Calculated properties

polar Pca2₁ phase of Hf₀.₅Zr₀.₅O₂ with 6.25 cat.% Sc and compensating vacancies on 1.56% of O sites, relaxed lattice parameters and positions (zero stress), one Hf₁₅Zr₁₅Sc₂O₆₃ SQS, no configurational averaging by HSE06 (remark: not checked against measurements) → Hill average of the bulk modulus, K_H 211 GPa, Hill average of the shear modulus, μ_H 107 GPa
HfO₂ doped with 12.5% Ta (cation-site basis) in the polar orthorhombic Pca2_1 phase, with 3.12% cation vacancies (cation-site basis) as charge compensation, relaxed lattice parameters and positions (zero stress), one Hf₂₇Ta₄O₆₄ SQS, no configurational averaging by r2SCAN (remark: not checked against measurements) → Hill average of the bulk modulus, K_H 200 GPa, Hill average of the shear modulus, μ_H 110 GPa
polar Pca2₁ phase of HfO₂ with 6.25 cat.% Y and compensating vacancies on 1.56% of O sites, relaxed lattice parameters and positions (zero stress), one Hf₃₀Y₂O₆₃ SQS, no configurational averaging by r2SCAN (remark: not checked against measurements) → Hill average of the bulk modulus, K_H 213 GPa, Hill average of the shear modulus, μ_H 108 GPa
polar orthorhombic (Pca21) ZrO2 with Y on 9.38% of the cation sites and V on 9.38% of the cation sites, stress-free, one quasi-random Zr26Y3V3O64 cell by LDA (remark: not checked against measurements; uncertain, as one strain is very soft) → Hill average of the bulk modulus, K_H 199 GPa, Hill average of the shear modulus, μ_H 77 GPa